At the HSE06 on r2SCAN geometries level, an O atom (bonded to 3 In; 2.98 Å from the defect) at an O vacancy (charge +2; the missing O was bonded to 3 In and 1 Zn; nearest metals Zn at 2.1 Å, In at 2.4 Å, In at 2.5 Å, In at 2.6 Å and In at 3.1 Å) in amorphous In-Zn oxide (In:Zn = 5:1) (remark: such values missed their lab check; a learned potential made the glass) shows a ¹⁷O NMR quadrupolar coupling parameter C_Q of 5.83 MHz.
At the LAK on r2SCAN geometries level, an O atom (bonded to 4 Zn; 3.07 Å from the defect) at an O vacancy holding one H (charge +1; as H on metal; the missing O was bonded to 1 Ga and 2 Zn; nearest metals Ga at 1.7 Å, Zn at 1.9 Å, Zn at 2.1 Å, Ga at 3.2 Å and Zn at 3.2 Å) in a-GaZnO (Ga:Zn = 1:5) (remark: such values missed their lab check; a learned potential made the glass) shows a ¹⁷O NMR quadrupolar coupling parameter C_Q of -1.96 MHz.
At the LAK on r2SCAN geometries level, an O atom (bonded to 2 Ga and 1 Zn; 2.97 Å from the defect) at an O vacancy (charge 0; the missing O was bonded to 1 In, 2 Ga and 1 Zn; nearest metals Ga at 1.5 Å, Zn at 1.8 Å, In at 2.3 Å, Ga at 2.8 Å and Zn at 3.1 Å) in amorphous In-Ga-Zn oxide (In:Ga:Zn = 1:4:1) (remark: such values missed their lab check; a learned potential made the glass) shows a ¹⁷O NMR quadrupolar coupling parameter C_Q of 4.53 MHz.
According to r2SCAN meta-GGA, an O atom (bonded to 4 In; 3.53 Å from the defect) (the higher in coupling of 2 such) at interstitial H (charge +1; as a hydroxyl; nearest metals In at 2.6 Å, In at 2.7 Å, In at 2.8 Å, In at 2.9 Å and In at 3.0 Å) in a-InZnO (In:Zn = 2:1) (remark: such values missed their lab check; a learned potential made the glass) has a ¹⁷O NMR quadrupolar coupling parameter C_Q of 2.82 MHz and an asymmetry parameter η of the electric field gradient tensor of 0.48.
At the LAK on r2SCAN geometries level, an O atom (bonded to 3 In and 1 Zn; 3.20 Å from the defect) at an O vacancy with one H 2.5 Å away (charge -1; as H on metal; the missing O was bonded to 2 In, 1 Ga and 1 Zn; the metals nearest to the vacant site are In at 1.6 Å, Ga at 1.7 Å, Zn at 2.3 Å, In at 2.6 Å and In at 3.5 Å) in amorphous multicomponent oxide with In, Ga and Zn cations in a mole ratio of 2:3:1 (remark: such values missed their lab check; a learned potential made the glass; metals trap two of the electrons, and in HSE06 such forms are almost never as stable as charge +1) shows a ¹⁷O NMR quadrupolar coupling parameter C_Q of 2.57 MHz.
At the HSE06 on r2SCAN geometries level, an O atom (bonded to 2 In and 2 Zn; 3.20 Å from the defect) at an O vacancy with one H 4.6 Å away (charge -1; as H on metal; the missing O was bonded to 3 In and 1 Zn; the metals nearest to the vacant site are In at 1.7 Å, In at 2.3 Å, In at 2.5 Å, In at 2.5 Å and Zn at 3.5 Å) in amorphous In-Zn oxide (In:Zn = 1:1) (remark: such values missed their lab check; a learned potential made the glass; it may ionize in a larger cell; metals trap two of the electrons, and in HSE06 such forms are almost never as stable as charge +1; the sign means little, as η is near 1) shows a ¹⁷O NMR quadrupolar coupling parameter C_Q of -1.93 MHz.
At the LAK on r2SCAN geometries level, an O atom (bonded to 2 In and 1 Zn; to 3 In and 1 Zn without the defect; 3.74 Å from the defect) at an O vacancy (charge 0; the missing O was bonded to 1 In, 1 Ga and 1 Zn; nearest metals In at 1.8 Å, Ga at 2.5 Å, Zn at 2.6 Å, Zn at 2.7 Å and In at 3.3 Å) in amorphous multicomponent oxide with In, Ga and Zn cations in a mole ratio of 3:2:1 (remark: such values missed their lab check; a learned potential made the glass; it may ionize in a larger cell) shows a ¹⁷O NMR quadrupolar coupling parameter C_Q of 2.68 MHz.
According to LAK on r2SCAN geometries, an O atom (bonded to 1 In, 1 Ga and 1 Zn; 3.35 Å from the defect) at an O vacancy holding two H (charge +2; as one H on metal and a hydroxyl; the missing O was bonded to 3 In and 1 Zn; nearest metals In at 2.2 Å, In at 2.4 Å, Zn at 2.5 Å, In at 3.1 Å and In at 3.2 Å) in amorphous multicomponent oxide with In, Ga and Zn cations in a mole ratio of 1:3:6 (remark: such values missed their lab check; a learned potential made the glass) has a ¹⁷O NMR quadrupolar coupling parameter C_Q of 4.00 MHz.
According to LAK on r2SCAN geometries, an O atom (bonded to 1 In and 2 Ga; 2.73 Å from the defect) at interstitial H (charge -1; as a hydroxyl; nearest metals Ga at 2.4 Å, Zn at 2.6 Å, In at 3.0 Å, Ga at 3.1 Å and Ga at 3.5 Å) in amorphous multicomponent oxide with In, Ga and Zn cations in a mole ratio of 1:2:1 (remark: such values missed their lab check; a learned potential made the glass; it may ionize in a larger cell; metals trap two of the electrons, and in HSE06 such forms are almost never as stable as charge +1) has a ¹⁷O NMR quadrupolar coupling parameter C_Q of 5.21 MHz.
At the r2SCAN meta-GGA level, an O atom (bonded to 4 In; 3.15 Å from the defect) at an O vacancy holding one H (charge -1; as H on metal; the missing O was bonded to 3 In and 1 Zn; nearest metals In at 2.0 Å, Zn at 2.2 Å, In at 2.3 Å, In at 2.3 Å and Ga at 3.0 Å) in amorphous In-Ga-Zn oxide (In:Ga:Zn = 3:1:1) (remark: such values missed their lab check; a learned potential made the glass; it may ionize in a larger cell; metals trap two of the electrons, and in HSE06 such forms are almost never as stable as charge +1; includes a lasting rearrangement of the glass) shows a ¹⁷O NMR quadrupolar coupling parameter C_Q of -1.53 MHz and an asymmetry parameter η of the electric field gradient tensor of 0.41.
At the r2SCAN meta-GGA level, an O atom (bonded to 2 Ga and 1 Zn at 1.85 to 2.06 Å) in a-GaZnO (Ga:Zn = 5:1) (pristine, quenched model 5) (remark: such values missed their lab check; a learned potential made the glass) shows a ¹⁷O NMR quadrupolar coupling parameter C_Q of 5.97 MHz and an asymmetry parameter η of the electric field gradient tensor of 0.48.
At the LAK on r2SCAN geometries level, an O atom (bonded to 3 Ga; 3.84 Å from the defect) at interstitial H (charge -1; as a hydroxyl; nearest metals Ga at 2.4 Å, Ga at 2.5 Å, Ga at 2.7 Å, Ga at 3.3 Å and Ga at 3.3 Å) in amorphous Ga2O3 (remark: such values missed their lab check; a learned potential made the glass; metals trap two of the electrons; includes a lasting rearrangement of the glass) shows a ¹⁷O NMR quadrupolar coupling parameter C_Q of 6.41 MHz.
At the LAK on r2SCAN geometries level, an O atom (bonded to 2 In and 1 Ga; to 3 In and 1 Ga without the defect; 3.36 Å from the defect) at interstitial H (charge +1; as a hydroxyl; nearest metals In at 2.7 Å, In at 2.7 Å, In at 2.8 Å, In at 2.9 Å and In at 3.0 Å) in amorphous In-Ga oxide (In:Ga = 3:1) (remark: such values missed their lab check; a learned potential made the glass; includes a lasting rearrangement of the glass) shows a ¹⁷O NMR quadrupolar coupling parameter C_Q of 3.40 MHz.
At the LAK on r2SCAN geometries level, an O atom (bonded to 1 In, 2 Ga and 1 Zn; 3.20 Å from the defect) at an O vacancy holding one H (charge -1; as H on metal; the missing O was bonded to 1 In, 1 Ga and 1 Zn; nearest metals Ga at 1.7 Å, Zn at 1.7 Å, In at 2.4 Å, Ga at 2.6 Å and In at 2.9 Å) in amorphous InGaZnO4 (remark: such values missed their lab check; a learned potential made the glass; it may ionize in a larger cell; metals trap two of the electrons, and in HSE06 such forms are almost never as stable as charge +1) shows a ¹⁷O NMR quadrupolar coupling parameter C_Q of 3.12 MHz.
According to HSE06 on r2SCAN geometries, an O atom (bonded to 1 In and 2 Ga; 2.69 Å from the defect) at interstitial H (charge -1; as H on metal; nearest metals Ga at 1.5 Å, Ga at 1.9 Å, Ga at 2.8 Å, In at 3.0 Å and Ga at 3.1 Å) in a-InGaO (In:Ga = 1:2) (remark: such values missed their lab check; a learned potential made the glass; usually not the lowest form at this charge) has a ¹⁷O NMR quadrupolar coupling parameter C_Q of 5.38 MHz.
According to r2SCAN meta-GGA, an O atom (bonded to 4 In; 3.23 Å from the defect) at an O vacancy holding two H (charge +2; as one H on metal and a hydroxyl; the missing O was bonded to 1 Ga and 2 Zn; nearest metals Ga at 1.9 Å, Zn at 2.0 Å, Zn at 2.5 Å, Ga at 3.3 Å and Zn at 3.4 Å) in amorphous In-Ga-Zn oxide (In:Ga:Zn = 1:1:2) (remark: such values missed their lab check; a learned potential made the glass) has a ¹⁷O NMR quadrupolar coupling parameter C_Q of -3.70 MHz and an asymmetry parameter η of the electric field gradient tensor of 0.20.
According to HSE06 on r2SCAN geometries, an O atom (bonded to 3 Ga; 3.32 Å from the defect) at an O vacancy (charge 0; the missing O was bonded to 1 Ga and 3 Zn; nearest metals Zn at 1.7 Å, Zn at 1.8 Å, Zn at 1.9 Å, Ga at 3.0 Å and Zn at 3.2 Å) in a-GaZnO (Ga:Zn = 1:2) (remark: such values missed their lab check; a learned potential made the glass; includes a lasting rearrangement of the glass) has a ¹⁷O NMR quadrupolar coupling parameter C_Q of 6.24 MHz.
According to LAK on r2SCAN geometries, an O atom (bonded to 1 In, 1 Ga and 1 Zn; to 1 In and 2 Zn without the defect; 3.52 Å from the defect) at interstitial H (charge -1; as a hydroxyl; nearest metals Zn at 2.3 Å, Zn at 2.4 Å, Ga at 2.6 Å, In at 2.6 Å and In at 3.0 Å) in amorphous multicomponent oxide with In, Ga and Zn cations in a mole ratio of 1:3:2 (remark: such values missed their lab check; a learned potential made the glass; metals trap two of the electrons, and in HSE06 such forms are almost never as stable as charge +1) has a ¹⁷O NMR quadrupolar coupling parameter C_Q of 3.30 MHz.
According to HSE06 on r2SCAN geometries, an O atom (bonded to 3 In; 2.76 Å from the defect) at interstitial H (charge -1; as a hydroxyl; nearest metals Ga at 2.3 Å, In at 2.6 Å, In at 2.7 Å, Ga at 2.7 Å and Ga at 2.7 Å) in amorphous In-Ga oxide (In:Ga = 1:1) (remark: such values missed their lab check; a learned potential made the glass; metals trap two of the electrons, and in HSE06 such forms are almost never as stable as charge +1; includes a lasting rearrangement of the glass) has a ¹⁷O NMR quadrupolar coupling parameter C_Q of 5.98 MHz.
According to LAK on r2SCAN geometries, an O atom (bonded to 2 Ga and 1 Zn; 3.14 Å from the defect) at an O vacancy (charge 0; the missing O was bonded to 2 Ga and 1 Zn; nearest metals Ga at 1.4 Å, Zn at 1.9 Å, Ga at 2.0 Å, Ga at 3.3 Å and Ga at 3.4 Å) in a-GaZnO (Ga:Zn = 1:1) (remark: such values missed their lab check; a learned potential made the glass) has a ¹⁷O NMR quadrupolar coupling parameter C_Q of 4.60 MHz.
According to LAK on r2SCAN geometries, an O atom (bonded to 1 In and 3 Zn; 3.24 Å from the defect) at an O vacancy (charge 0; the missing O was bonded to 4 Zn; nearest metals Zn at 1.6 Å, Zn at 1.8 Å, Zn at 1.9 Å, Zn at 2.1 Å and Zn at 3.5 Å) in a-InZnO (In:Zn = 1:3) (remark: such values missed their lab check; a learned potential made the glass) has a ¹⁷O NMR quadrupolar coupling parameter C_Q of 2.49 MHz.
According to r2SCAN meta-GGA, an O atom (bonded to 3 In and 1 Zn; 3.37 Å from the defect) at an O vacancy holding one H (charge -1; as H on metal; the missing O was bonded to 1 In and 2 Zn; nearest metals Zn at 1.8 Å, In at 1.9 Å, Zn at 1.9 Å, In at 3.1 Å and Ga at 3.5 Å) in amorphous multicomponent oxide with In, Ga and Zn cations in a mole ratio of 3:1:2 (remark: such values missed their lab check; a learned potential made the glass; it may ionize in a larger cell; metals trap two of the electrons, and in HSE06 such forms are almost never as stable as charge +1) has a ¹⁷O NMR quadrupolar coupling parameter C_Q of 1.89 MHz and an asymmetry parameter η of the electric field gradient tensor of 0.30.
At the r2SCAN meta-GGA level, an O atom (bonded to 1 In and 2 Ga; 2.44 Å from the defect) at an O vacancy with one H 3.0 Å away (charge -1; as H on metal; the missing O was bonded to 3 Ga; the metals nearest to the vacant site are Ga at 1.4 Å, Ga at 1.7 Å, Ga at 2.2 Å, Ga at 3.5 Å and Ga at 3.5 Å) in a-InGaO (In:Ga = 1:5) (remark: such values missed their lab check; a learned potential made the glass; metals trap two of the electrons, and in HSE06 such forms are almost never as stable as charge +1; includes a lasting rearrangement of the glass) shows a ¹⁷O NMR quadrupolar coupling parameter C_Q of 4.58 MHz and an asymmetry parameter η of the electric field gradient tensor of 0.03.
According to HSE06 on r2SCAN geometries, an O atom (bonded to 3 In; 2.72 Å from the defect) at interstitial H (charge +1; as a hydroxyl; nearest metals In at 2.6 Å, In at 2.7 Å, In at 2.8 Å, In at 2.9 Å and In at 2.9 Å) in amorphous In2O3 (remark: such values missed their lab check; a learned potential made the glass) has a ¹⁷O NMR quadrupolar coupling parameter C_Q of 5.26 MHz.
According to r2SCAN meta-GGA, an O atom (bonded to 3 Ga; to 2 Ga and 1 Zn without the defect; 2.02 Å from the defect) at an O vacancy holding one H (charge +1; as H on metal; the missing O was bonded to 2 Ga and 1 Zn; nearest metals Ga at 1.6 Å, Zn at 1.9 Å, Ga at 2.1 Å, Zn at 3.4 Å and Zn at 3.7 Å) in a-GaZnO (Ga:Zn = 2:1) (remark: such values missed their lab check; a learned potential made the glass) has a ¹⁷O NMR quadrupolar coupling parameter C_Q of 5.29 MHz and an asymmetry parameter η of the electric field gradient tensor of 0.19.